Calculated properties

Within DFT (PBEsol), SnTiMoS6 [Cm] is found to have a density of states within about 0.2 eV of the Fermi level of 0.472 states/eV per atom. Within DFT (PBEsol), Zr2CSn MAX phase [P6_3/mmc] (-1.5% equibiaxial strain in (0001)) is found to have a density of states within about 0.2 eV of the Fermi level of 0.393 states/eV per atom, an energy relative to the unstrained cell of 5.713 meV/atom and a mean in-plane stress, positive in tension of -3.604 GPa.